Simulation summary

crystal; case; theory; remark; E_el(quartet) − E_el(doublet) [eV]
gaseous Ir(OH)2; name: dihydroxoiridium; PBE0-D3(BJ)//ωB97X-D3(BJ); a ground state's spin is unsure; 0.04